First-principles data

r²SCAN on HSE06 geometries predicts that Ge on N's site in beta-Si3N4 (space group P63/m) (charge +2, spin 1/2, on the N site with 3 Si at a mean 1.73 Å, about C1 symmetry, nucleus: N with 3 Si at 1.68 to 1.75 Å, 3.02 Å from the atom with the most spin) (remark: this charge is never the stable one) has an e²Qq/h (¹⁴N) of -1.60 MHz and an integrated spin magnetization in the atom's Voronoi volume of 0.097 electrons.